Computed values

Compound & Symmetry & System & Method & Remark & ΔHf [eV atom⁻¹] \\
\hline
C5Cl2BrI2N & P21/c & - & PBEsol+D3(BJ) & doubtful: it includes the strain energy of another functional's geometry & 0.03 \\
Ge2 Nd1 Pd2 & I4/mmm & - & GGA-PBEsol & - & -0.81 \\
Sc3PO2 & C2/c & - & MACE-MPA-0 (machine-learned potential) & - & -2.48 \\
Ga2 Ge3 Lu3 Ni1 & P-62m & - & r²SCAN & - & -0.59 \\
Al1 Au1 Se2 & I-42d & - & HSE & - & -0.61 \\
Ni1 Pt2 Zn1 & I4/mmm & ferromagnetic configuration & OFR2 & doubtful: it includes the strain energy of another functional's geometry & -0.32 \\
Cd2Be3S5 & I-4m2 & - & MS0 & doubtful: it includes the strain energy of another functional's geometry & -0.92 \\
Fe5 Si7 & I4mm & - & MS-PBEl & doubtful: it includes the strain energy of another functional's geometry & -0.17 \\
Cu2 Se1 Sn1 Te3 Zn1 & Ama2 & - & r²SCAN & - & -0.31 \\
Sn2 Ta1 Zr3 & P-3m1 & - & r²SCAN & - & -0.38 \\
LHO (La2Hf2O7) & C2/m & - & MACE-MPA-0 (machine-learned potential) & - & -3.65 \\
LiZrPtGa & F-43m & - & LDA & - & -0.90 \\
Ca2Ag & Pnma & - & PET-OMAD-S (machine-learned potential) & - & -0.20 \\
Cl1 F6 K1 & R-3m & - & r²SCAN & - & -1.26 \\
Co1 Rh1 Ru1 & P3m1 & - & PET-OMat-S (machine-learned potential) & - & 0.06 \\
O7 Si2 V1 Zr1 & C2 & ferromagnetic configuration & GGA-PBEsol & - & -2.81 \\
S3 Sb1 Sc4 & I4/mmm & - & SOGGA & doubtful: it includes the strain energy of another functional's geometry & -1.61 \\
Zr6Zn7 & R-3m & - & GGA-PBEsol & - & -0.29 \\
Cu1 Li1 Sn1 Te3 & P21/m & - & GGA-PBEsol & - & -0.31 \\
Co1 Si2 Ti1 Y2 & P-4m2 & - & HSE & doubtful: it includes the strain energy of another functional's geometry & -0.71 \\
Bi2 Mo1 O6 & I-42m & - & rMS-RPBEl & - & -1.34 \\
MgAuP & P63/mmc & - & HSE & doubtful: it includes the strain energy of another functional's geometry & -0.29 \\
Cu2 O6 Sn1 Zn3 & P31m & - & MACE-MPA-0 (machine-learned potential) & - & -1.20 \\
Ba4 O12 Ru1 Sn2 Zr1 & R-3m & - & BEEF-vdW & doubtful: it includes the strain energy of another functional's geometry & -2.42 \\